Calculated properties

## SiF4 adsorbed on OH-terminated 4H-SiC(0001), with one OH on each top Si atom, coverage 1.02 per nm², intact
r2SCAN+rVV10 results
remark: not checked against measurements; an idealized termination
Ead (negative values indicate attraction to the surface): -0.33 eV

## Σ3 (77-5)/(-1 -1 11)[1-10] ATGB in fcc Rh
DFT (PBEsol) results
remark: the same calculation in r2SCAN missed its lab check
grain-boundary energy, γGB: 1.362 J/m²

## GaAs (F-43m) with Si on 1.56% of the As sites (3.4×10²⁰ cm⁻³), periodic array of neutral dopants, at the undoped r2SCAN lattice
DFT (r2SCAN) results
remark: not checked against measurements
(E_VBM − EF)_SOC − (E_VBM − EF)_noSOC for the rigid-band pristine host with the same number of holes: 0.086 eV

## amorphous InGaZnO4 quenched at 270 K/ps, Zn atom (bonded to 4 O at 1.91 to 2.12 Å), defect-free, quenched sample 4
DFT (r2SCAN) results
remark: such values missed their lab check; a learned potential made the glass
⁶⁷Zn quadrupole coupling C_Q (eQV_zz/h): 20.8 MHz
EFG asymmetry parameter η: 0.14

## bare Ru(0001) vs. a-SiO2 (4.1 OH/nm²), initial uptake of tricarbonyl(trimethylenemethane)ruthenium after the inhibitor benzaldehyde (100 Pa; a full layer wherever it stays), precursor at 10 Pa
transition-state theory on optB88-vdW//r2SCAN+rVV10 (no better than guessing on published processes) results
remark: r2SCAN+rVV10 missed its lab check on sticking probabilities; first steps on ideal surfaces, not a film's selectivity; one patch of a glass that a learned potential made; the reference surface relaxed to a lower form; the slab has a lower form; this approach missed its lab check on selectivity; uptake on Ru(0001) may be too high
log10[uptake rate on Ru(0001) / uptake rate on SiO2] at 150 °C: -10.8

## the gas-phase dissociative electron attachment e⁻ + CClBrI → CClI⁻ + Br
r2SCAN-D4//ωB97X-D3(BJ) results
remark: not checked against measurements
thermodynamic threshold (T = 0 K): 0.40 eV

## protonolysis reaction TiBr4 + HN(CH3)2 → Ti(N(CH3)2)Br3 + HBr in the gas phase
transition-state theory with Eckart tunneling on ωB97M-V//ωB97X-D3(BJ) results
remark: this method missed its lab check on rates
log10 of the ratio of reaction rate to collision rate at 100 °C in the high-pressure limit: -10.3
log10 of the ratio of reaction rate to collision rate at 200 °C in the high-pressure limit: -9.1
log10 of the ratio of reaction rate to collision rate at 300 °C in the high-pressure limit: -8.4
log10 of the ratio of reaction rate to collision rate at 400 °C in the high-pressure limit: -7.8

## orthorhombic antipolar HfO2 (space group No. 61, Pbca) containing lanthanum on 12.5% and tungsten on 6.25% of its cation sites, stress-free, one quasi-random Hf26La4W2O64 cell
r2SCAN+rVV10 results
volume per cation: 34.37 Å³

## fluorite-type NiSi2, Sn_Si
DFT (r2SCAN) results
remark: not checked against measurements
relaxation volume ΔV_rel: 11.3 Å³
dE_f/dε for biaxial strain in the (001) plane, tension positive: -70 meV/%
formation energy change per unit tensile strain under [100] uniaxial stress: -21 meV/%

## thermal atomic layer deposition of Ru on Ru(0001) using Ru(cod)(CO)3 followed by H2O, doses: 10 Pa for 2 s then 100 Pa for 10 s, with 5 s purges, cod: 1,5-cyclooctadiene
a mean-field microkinetic model on r2SCAN+rVV10//rev-vdW-DF2 (worse than guessing on published processes) results
remark: this model missed its lab check; the model has no sink for the precursor's carbon, so any that stays limits growth
lower limit of the ALD temperature window (scanned from 50 to 400 °C): 375 °C

## hydroxylated m-ZrO2(-111) (4.5 bridging OH nm⁻²), reaction O-HfCl3* + H2O → O-HfCl2(OH)* + HCl (co-reactant's ligand exchange; following O-H* + HfCl4 → O-HfCl3* + HCl; the grafted Hf is bonded to two O and one OH of the surface), 1.33 nm² cell
r2SCAN+rVV10 results
remark: the saddle covers only part of the step
Bader charge of the reacting Hf atom at the transition state: 2.60 e
Bader charge of the reacting Cl atom at the transition state: -0.75 e
Bader charge of the reacting O atom at the transition state: -1.25 e
Bader charge of the reacting H atom at the transition state: 0.63 e

## Au2Be [I4/mmm]
PBEsol + Boltzmann transport with electron-phonon scattering results
remark: the same calculation in r2SCAN missed its lab check on Hall coefficients for a constant mean free path; the functionals disagree on the Hall coefficient's sign
ordinary RH at 295 K (H ∥ a, low-field limit, negative if electron-like): 0.221 ×10⁻¹⁰ m³/C
ordinary Hall coefficient R0 in the low-field limit (T = 295 K, H ∥ c, negative for electrons): -0.166 ×10⁻¹⁰ m³/C
ordinary ⟨RH⟩ (295 K, B → 0, orientation average): 0.092 ×10⁻¹⁰ m³/C
295 K Hall mobility calculated from directional means (phonon scattering only): 1.4 cm² V⁻¹ s⁻¹